Calculated properties

KCdSb (space group P4/nmm) by AM05 (remark: without LO-TO splitting) -> highest phonon wavenumber at q = 0 (without LO–TO splitting) 142 1/cm
Pb₃HfTi₂O₉ (space group P4/mmm, no. 123) by MACE-MPA-0 (machine-learned potential) (remark: without LO-TO splitting) -> highest phonon wavenumber at q = 0 (without LO–TO splitting) 767 1/cm